Computed values

| Compound | Case | Theory | Remark | Result |
|---|---|---|---|---|
| OH-terminated m-HfO₂(-111) (terminal OH: 2.3 nm⁻², bridging OH: 2.3 nm⁻²) | surface Hf atom (bonded to 6 O, and to I of the adsorbate; 1.9 Å below the adsorbate-free surface's top heavy atom) beside intact adsorbed HI, at a coverage of 0.76/nm² | r2SCAN on r2SCAN+rVV10 geometries | at best metastable, as a reacted form is lower | net Bader charge of the hafnium atom in the ground state 2.62 e; q_Bader(Hf) with the core hole (hole charge included) 2.73 e |
| clean (100) facet of MgO | ordered monolayer of the amine C12H27N (R-NH2 → RNH2*, R = dodecyl), 4.55 molecules/nm², 2 per cell | optB88-vdW on rev-vdW-DF2 geometries | not checked against measurements | grafting energy per molecule from the vapour onto the ungrafted surface (favourable when negative) -2.05 eV |